First-principles data

- isolated Li⁰–Br⁰ atom pair, energies in the center-of-mass system, classical scattering by the repulsive branch of the lowest state identified: scalar-relativistic r2SCAN (remark: not checked against measurements) diffusion cross section at 100 eV 1.88 Å², diffusion cross section at 300 eV 0.939 Å², diffusion cross section at 1000 eV 0.376 Å², diffusion cross section at 3000 eV 0.138 Å²
- wurtzite zinc(II) oxide, Zn monovacancy, net magnetization 2 μB (q = 0), 1 μB (q = -1): r2SCAN (remark: such values missed their lab check) relaxation energy in charge state 0, from the equilibrium geometry of charge state -1 0.24 eV, SHR in charge state 0, from the geometry of charge state -1 4.3, effective phonon energy ħΩ in charge state 0, along the 0/-1 configuration coordinate 23 meV, relaxation energy in charge state -1, from the equilibrium geometry of charge state 0 0.24 eV, SHR in charge state -1, from the geometry of charge state 0 4.3, effective phonon energy ħΩ in charge state -1, along the 0/-1 configuration coordinate 24 meV
- SiO2/Si(001) under 1.5% biaxial compressive strain, O atom (bonded to 2 Si at 1.63 to 1.69 Å with an angle of 117°; 3.3 Å from the defect's centre; 0.5 Å into the Si from the interface) at a Si dangling bond (backed by three Si, a model of the Pb1 centre) (charge 0; spin moment 1 μB; 1.0 Å into the Si from the interface) in a stack: HSE06 (remark: one small model of the interface) IAO atomic charge of oxygen in the electronic ground state -0.88 e
- one Bi atom on free-standing monolayer 1H-MoS2 with one Mo vacancy, where it lands: r2SCAN+rVV10 Bader charge of Bi 1.17 e, Hirshfeld atomic spin moment, Bi 0.07 μ_B, M_tot 3 μ_B, closest Bi–S distance 2.50 angstrom
- NO⁻ + Co(CO)2(PH3) fragmentation channel in DEA to gaseous Co(CO)2(NO)(PH3): B2GP-PLYP-D3(BJ)//ωB97X-D3(BJ) (remark: not checked against measurements; spin-contaminated) 0 K thermochemical threshold energy 1.89 eV
- clean Pt(111), reaction Ru(chd)(CO)3 → Ru(chd)(CO)2* + CO* (Ru(chd)(CO)3 = tricarbonyl(1,3-cyclohexadiene)ruthenium), 1.07 nm² supercell: optB88-vdW//r2SCAN+rVV10 (remark: not checked against measurements; its electronic state is in doubt) E(adsorbed products) − E(separated reactants), with the surface annealed -3.57 eV
- product complex of the gas-phase protolysis Ru(EtCp)(dmpd) + CH3OH → Ru(CH3O)(dmpd) + EtCpH, singlet; EtCpH: 1-ethylcyclopentadiene, dmpd: 2,4-dimethylpentadienyl: PBE0-D3(BJ)//ωB97X-D3(BJ) (remark: not checked against measurements) ΔH_298 with respect to the isolated reactants 127.2 kJ mol⁻¹
- a Si dangling bond (backed by three C) with P in place of the Si near the interface of SiO2 on the polar faces of 4H-SiC, 0.8 Å into the 4H-SiC from interface 1, the Si face, (0001), of 4H-SiC against SiO2: HSE06 (remark: one site in one model; not checked against measurements) passivation reaction energy (negative if exothermic) exchanging atoms with black P and Si (Fermi level at mid-gap of 4H-SiC) -0.07 eV
- monoclinic Hf0.75Zr0.25O2, space group P21/c, doped with aluminum (12.5% of cation sites) and containing 3.12% compensating oxygen vacancies, fully relaxed, single Hf21Zr7Al4O62 SQS: r2SCAN (remark: not checked against measurements) average high-frequency dielectric constant ε∞ 4.39
- B-tantalum(V) oxide, Rh-for-Ta substitution: r2SCAN with HSE06 band edges (remark: less sure for a partly filled d or f shell; the host's gap is unsure) (-2/-3) defect level above the top of the valence band 4.32 eV, (-2/-3) defect level below the bottom of the conduction band 0.42 eV
- low-density a-InGaZnO4 (ρ = 5.53 g/cm³), O atom (bonded to 2 In and 1 Zn; to 3 In and 1 Zn without the defect; 3.00 Å from the defect) at an O vacancy (charge +2; the missing O was bonded to 2 In and 1 Zn; nearest metals Zn at 2.8 Å, In at 2.9 Å, Zn at 3.2 Å, In at 3.3 Å and Ga at 3.6 Å): LAK on r2SCAN geometries (remark: such values missed their lab check; a learned potential made the glass) ¹⁷O quadrupole coupling C_Q (eQV_zz/h) 4.31 MHz
- amorphous In-Ga-Zn oxide (In:Ga:Zn = 1:1:2), Zn atom (bonded to 4 O at 1.92 to 2.05 Å), defect-free, quenched sample 6: HSE06 on r2SCAN geometries (remark: such values missed their lab check; a learned potential made the glass) ⁶⁷Zn quadrupolar coupling constant C_Q -22.6 MHz
- the reaction SiClN(C(CH3)(NCH3))(CH3)* → SiN(C(CH3)(NCH3))(CH3)* + Cl* on Ni/Si-terminated NiSi(111): rev-vdW-DF2 (remark: the surface itself rearranges) Si-Cl bond length in the transition state (breaking bond) 2.51 angstrom, magnitude of the imaginary vibrational wavenumber at the saddle point, slab kept rigid 66 cm^-1, q_ads(TS), net Bader charge -0.58 e, ZPVE correction to the forward barrier height 0.04 eV
- W substituting for In near the a-HfO2/a-In3GaZn2O8 interface, at a depth of 6.6 Å in amorphous In3GaZn2O8 from interface 1: r2SCAN (remark: one site in one model; shallow levels aren't counted) equilibrium charge state over the entire bandgap of amorphous In3GaZn2O8 3 e
- reaction TaNF* → TaN* + F* on N-terminated ε-TaN(10-11): rev-vdW-DF2 (remark: this method missed its lab check) Ea from the adsorbed reactant 0.97 eV
- gaseous WOI3, 10 Pa in 100 Pa of N2: unimolecular rate theory on ωB97M-V//PBE0-D3(BJ) (remark: this method missed its lab check on main-group rates) log10 of an upper bound on the summed rates of all one-step unimolecular decomposition channels in s⁻¹ at 100 °C -14.7, log10 of an upper bound on the summed rates of all one-step unimolecular decomposition channels in s⁻¹ at 200 °C -8.7, log10 of an upper bound on the summed rates of all one-step unimolecular decomposition channels in s⁻¹ at 300 °C -5.1, log10 of an upper bound on the summed rates of all one-step unimolecular decomposition channels in s⁻¹ at 400 °C -2.5, T(k_tot,upper = 0.01 s⁻¹) for one-step unimolecular decomposition 430 °C
- SiH(a) → H(a) + Si(a) dissociation step on the Ru(10-15) facet: rev-vdW-DF2 (remark: this method missed its lab check) Ea from the adsorbed reactant 0.02 eV
- baddeleyite (zirconium oxide), Zr monovacancy paired with an O monovacancy, charge -3, spin 1/2, on the O site with 3 Zr at a mean 2.09 Å, about C1 symmetry, nucleus: O with 4 Zr at 2.12 to 2.28 Å, 4.93 Å from the atom with the most spin: DD-PBE0 on HSE06 geometries ¹⁷O isotropic hyperfine coupling constant -5.89 MHz, b(¹⁷O) in A∥ = a + 2b -1.10 MHz, net spin within the atom's Voronoi cell 0.009 electrons
- wurtzite beryllia [P6_3mc, no. 186], Ru interstitial defect: r2SCAN QTAIM charge of the Ru atom with the defect in the -1 charge state -0.85 e, QTAIM charge of the Ru atom with the defect in the -2 charge state -1.53 e, QTAIM charge of the Ru atom with the defect in the -4 charge state -3.01 e
- alpha-aluminium oxide [R-3c, no. 167], Se-for-O substitution, charge 0, atom: O with 4 Al at 1.77 to 2.06 Å, 3.9 Å from the defect: r2SCAN ground-state Bader charge of O -1.67 e, O Bader charge variation ΔQ with respect to the perfect lattice 0.00 e
- bare Mo(110), reaction [CHO2]* + Mo(CO)6 → [CHO2]Mo(CO)5* + CO at a full inhibitor layer of HCOOH (bound by HCOOH → CHO2* + ½ H2; 7.2 per nm²), less one molecule per cell,, 1.54 nm² cell: r2SCAN+rVV10 transition-state Bader charge of the reacting O atom -1.25 e, transition-state Bader charge of the reacting Mo atom 1.43 e, transition-state Bader charge of the reacting C atom 0.68 e
- ZrSiO4 [I41/amd], Cu migration by the interstitial mechanism, path: the lowest for long-range travel along one line, charge +1: HSE06 (remark: not checked against measurements) Em 0.05 eV, migration volume ΔVm = ∂Em/∂P 0.3 Å^3, slope of migration energy vs. tensile biaxial strain in the (001) plane -12 meV/%, minimum strain derivative of the migration barrier over orientations, uniaxial stress along [100] (tensile strain positive) -6 meV/%, maximum strain derivative of the migration barrier over orientations, uniaxial stress along [100] (tensile strain positive) -6 meV/%
- reaction AlH2(SH)(g) + e⁻ → AlH(SH)⁺(g) + H⁻(g) + e⁻: ωB97M-V//ωB97X-D3(BJ) (remark: not checked against measurements) 0 K thermochemical threshold energy 9.86 eV
- amorphous In-Ga-Zn-O (In:Ga:Zn = 3:1:1), O atom (of a hydroxyl; neighbours Zn at 2.12 Å (which has 4 O), In at 2.20 Å (5 O), In at 2.27 Å (4 O); H at 0.985 Å; 0.99 Å from the defect) at interstitial H (charge -1; as a hydroxyl; nearest metals In at 2.5 Å, Zn at 2.7 Å, In at 2.7 Å, In at 2.8 Å and Zn at 3.1 Å): HSE06 on r2SCAN geometries (remark: such values missed their lab check; a learned potential made the glass; it may ionize in a larger cell; metals trap two of the electrons, and in HSE06 such forms are almost never as stable as charge +1) ¹⁷O quadrupole coupling C_Q (eQV_zz/h) -5.48 MHz, electric-field-gradient (EFG) asymmetry η 0.31